Within LDA, a 2D slab of MnFeTe2 (P-4m2) (1-layer-thick film) is found to have a formation energy of 0.1 eV/atom.
InAlAsSb (P3m1) was studied in PBEsol, where its formation energy equals -0.2 eV/atom.
Within SevenNet-l3i5 (machine-learned potential), CuTiO2 (R-3m) is found to have a formation energy of -2.0 eV/atom.
Ge2SiC (R3m) was studied in LDA, where its formation energy equals 0.5 eV/atom.
Within r2SCAN, epsilon-Cu3Sn (Pmmn) (remark: doubtful: it includes the strain energy of another functional's geometry) is found to have a formation energy of 0.0 eV/atom. As measured, it has a formation enthalpy of -32.8 kJ/mol (orthorhombic Cu3Ti type).
GeSi3C3Sn (Pm) was studied in r2SCAN, where its formation energy equals 0.3 eV/atom.
Within PBEsol, LiGaS2 (P-3m1) is found to have a formation energy of -0.9 eV/atom.
CsRbPt3S4 (Fmm2) was studied in PBE, where its formation energy equals -0.7 eV/atom.
Within LAK, Tl3AsSe2S (Cm) is found to have a formation energy of -0.5 eV/atom.
Within PBE, In2AsSb (P3m1) is found to have a formation energy of -0.1 eV/atom.
Tl2ScAlF8 (I4/mmm) was studied in SevenNet-0 (machine-learned potential), where its formation energy equals -3.1 eV/atom.
In5AlP6 (Pm) was studied in PET-OMat-S (machine-learned potential), where its formation energy equals -0.3 eV/atom.
Within LDA, Cu2O (Pn-3m) (remark: doubtful: it includes the strain energy of another functional's geometry) is found to have a formation energy of -0.5 eV/atom. When it is measured, the formation enthalpy is -168.6 kJ/mol (cuprite, 298 K).
Within LDA, Fe2AsI (P4mm) (remark: doubtful: it includes the strain energy of another functional's geometry) is found to have a formation energy of 0.0 eV/atom.
Within PET-MAD-S 1.6 (machine-learned potential), TiTaSi4 (F222) is found to have a formation energy of -0.5 eV/atom.
Within PET-OMat-S (machine-learned potential), PdNiGe (P3m1) is found to have a formation energy of -0.3 eV/atom.
Bi4Te3SSe2 (Pm) was studied in MACE-MPA-0+D3(BJ) (machine-learned potential), where its formation energy equals -0.3 eV/atom.
Within PET-OMat-S (machine-learned potential), RuNiGe2 (Pmn21) is found to have a formation energy of -0.3 eV/atom.
TaNbW2Mo2 (Amm2) was studied in SevenNet-0 (machine-learned potential), where its formation energy equals -0.2 eV/atom.
CdHgS2 (P3m1) was studied in PW91, where its formation energy equals -0.5 eV/atom.
GeSiCSn (P3m1) was studied in LDA (remark: doubtful: it includes the strain energy of another functional's geometry), where its formation energy equals 0.4 eV/atom.
Within BLYP, MgV2O6 (C2/m) (remark: doubtful: it includes the strain energy of another functional's geometry) is found to have a formation energy of -2.6 eV/atom. When it is measured, the formation enthalpy is -526.19 kcal/mol (298 K).
CsPbBr2Cl (P4/mmm) was studied in MACE-MPA-0 (machine-learned potential), where its formation energy equals -1.5 eV/atom.
GaBSb2 (R3m) was studied in PET-OMAD-S (machine-learned potential), where its formation energy equals 0.3 eV/atom.
sphalerite (ZnS) was studied in PBEsol, where its formation energy equals -0.8 eV/atom. When it is measured, the formation enthalpy is -203 kJ/mol (β).
Within r2SCAN, Ba2BiSbO4Cl2 (Amm2) (remark: doubtful: it includes the strain energy of another functional's geometry) is found to have a formation energy of -2.3 eV/atom.
Within PBE+D3(BJ), NbWS2Se2 (P3m1) is found to have a formation energy of -0.9 eV/atom.
BaSrTi2Te6 (P-6m2) was studied in PW91 (remark: doubtful: it includes the strain energy of another functional's geometry), where its formation energy equals -1.0 eV/atom.
Within PBEsol, HfTiV2O8 (Pm) is found to have a formation energy of -2.8 eV/atom.
Within r2SCAN, Ge2ScGaTe5 (P3m1) (remark: doubtful: it includes the strain energy of another functional's geometry) is found to have a formation energy of -0.4 eV/atom.
HfMoN2 (P-6m2) was studied in r2SCAN (remark: doubtful: it includes the strain energy of another functional's geometry), where its formation energy equals -1.1 eV/atom.
Within rev-vdW-DF2, a sheet of 2H-MoTe2 (P63/mmc) (1 layer) is found to have a formation energy of -0.2 eV/atom.